According to r2SCAN meta-GGA, Be6NiO8 (Fm-3m, No. 225) has a ΔE_f of -2.13 eV per atom.

At the HSE06 hybrid DFT level, CdHg2S3 (Imm2, No. 44) shows a ΔE_f of -0.43 eV per atom.

At the MACE-MPA-0 (machine-learned potential) level, SnSiO4 (C2221, No. 20) shows a ΔE_f of -2.22 eV per atom.

At the r2SCAN meta-GGA level, Ni4Cu3Al (I4/mmm, No. 139) shows a ΔE_f of -0.15 eV per atom.

According to HSE06 hybrid DFT, Zr6GaSb2 (P-62m, No. 189) has a ΔE_f of -0.78 eV per atom.

According to r2SCAN meta-GGA, Nb12BiSb3 (Fm-3, No. 202) has a ΔE_f of -0.28 eV per atom.

At the r²SCAN-L level, V3CrMoAl (I4/mmm) (remark: doubtful: it includes the strain energy of another functional's geometry) shows a ΔE_f of -0.13 eV per atom.

According to mBEEF, Mg6PtAg2 (P-3m1, No. 164) (remark: doubtful: it includes the strain energy of another functional's geometry) has a ΔE_f of -0.37 eV per atom.

According to GGA-PBEsol, Ta3Ir2PdGaAlIn (Pm, No. 6) has a ΔE_f of -0.45 eV per atom.

At the OFR2 level, RbMgAuTe2 (Cmme) (remark: doubtful: it includes the strain energy of another functional's geometry) shows a ΔE_f of -0.77 eV per atom.

According to GGA-PBEsol, Mn3CuO4 (Fmmm, No. 69) has a ΔE_f of -1.20 eV per atom.

At the r2SCAN meta-GGA level, Cr3MoFe16Rh4 (P-43m, No. 215) (remark: doubtful) shows a ΔE_f of 0.16 eV per atom.

At the PET-OMAD-S (machine-learned potential) level, Ta5W3 (R32, No. 155) shows a ΔE_f of 0.04 eV per atom.

At the PET-MAD-S 1.6 (machine-learned potential) level, Y8P4TeSe3 (Imm2) shows a ΔE_f of -1.96 eV per atom.

According to GGA-PBEsol, KSn2Se2S2 (P1) has a ΔE_f of -0.60 eV per atom.

At the r²SCAN+rVV10 level, an atomically thin sheet of brucite-type H2CoO2 (1-layer) shows a ΔE_f of -0.97 eV per atom.

At the HSE06 hybrid DFT level, CsAgBr2 (P4/nmm) shows a ΔE_f of -1.28 eV per atom.

At the DFT-LDA level, Fe6ZrGe4 (R-3m) (remark: not the ground state; doubtful: it includes the strain energy of another functional's geometry) shows a ΔE_f of -0.20 eV per atom.

According to HSE06 hybrid DFT, Ru4Ag2Cu5Ni (Cm, No. 8) (remark: doubtful: it includes the strain energy of another functional's geometry) has a ΔE_f of 0.52 eV per atom.

According to r²SCAN+SOC, ScTi4Rh5 (P4/mmm, No. 123) (remark: doubtful: it includes the strain energy of another functional's geometry) has a ΔE_f of -0.85 eV per atom.

According to PET-MAD-S 1.6 (machine-learned potential), La5AuSn2 (Pbam, No. 55) has a ΔE_f of -0.79 eV per atom.

At the PET-OMat-S (machine-learned potential) level, ThCr2Si2-type RbCo2Se2 (remark: doubtful: it relaxed to a cell whose proportions differ from the given one's by over 8%) shows a ΔE_f of -0.47 eV per atom.

According to PET-OMAD-S (machine-learned potential), InTeS2 (R-3m, No. 166) has a ΔE_f of -0.30 eV per atom.

According to WC, LiGaSe2 (I-42d, No. 122) (remark: doubtful: it includes the strain energy of another functional's geometry) has a ΔE_f of -0.92 eV per atom.